formula; symmetry; method; formation energy per atom [eV/atom]; measured
chalcopyrite CdSiAs2; -; DFT (r2SCAN); -0.2; formation enthalpy = -74.5 kJ/mol
BaBi2S4; R-3m; r2SCAN+rVV10; -0.9; -
CaV2O4; Fddd; r2SCAN+U; -2.7; -
triclinic SnV4O12; P-1; DFT (r2SCAN); -2.3; -
LaAgSe; P63/mmc; DFT (r2SCAN); -1.2; -
ScRh2Si2; I4/mmm; DFT (r2SCAN); -1.1; -
aragonite-type SmBO3; -; DFT (r2SCAN); -3.3; -
MgHf4MoN6; C2/m; DFT (r2SCAN); -1.6; -
wolframite-type InVO4; P2/c; DFT (r2SCAN); -2.2; -
orthorhombic Zr6Si11; Amm2; DFT (r2SCAN); -0.6; -
Li3Cd2NbO6; Fddd; DFT (r2SCAN); -2.1; -
cubic YPt4Zn; F-43m; DFT (PBEsol); -0.7; -
BaNiO2; I-42d; r2SCAN+U; -1.9; -
hexagonal AgF; P6_3/mmc; DFT (r2SCAN); -1.2; AgF (NaCl type, Fm-3m): formation enthalpy = -1.05 eV/atom (298 K)
orthorhombic MgHfSi2O7; Imma; DFT (r2SCAN); -3.1; -
orthorhombic GeSe; -; DFT (r2SCAN); -0.2; formation enthalpy = -50.3 kJ/mol (298.15 K, fluorine combustion calorimetry)